Calculated properties

| compound | space group | method | V/N [Å^3/atom] |
|---|---|---|---|
| orthorhombic tungsten molybdenum carbide (WMoC₂) | Pmm2 | DFT-r2SCAN | 10.4 |
| tetragonal calcium gold gallium germanide (CaAu₂GaGe) | P4/nmm | DFT-r2SCAN | 20.3 |
| orthorhombic Mg-Ag-Ga compound MgAg₃Ga₂ | Cmmm | DFT-r2SCAN | 17.2 |
| orthorhombic Sc₅As₂Te₂ | Cmce | DFT-r2SCAN | 21.9 |
| Y4C2TeS | P-6m2 | DFT-r2SCAN | 20.8 |
| hexagonal manganese titanium oxide (MnTi₃O₈) | P6₃mc | r2SCAN+U | 11.0 |
| orthorhombic Co-Ga compound Co₅Ga₆ | Immm | DFT-r2SCAN | 12.4 |
| tetragonal Ir-Au-Sn compound IrAuSn₄ | P4/mmm | DFT-r2SCAN | 23.1 |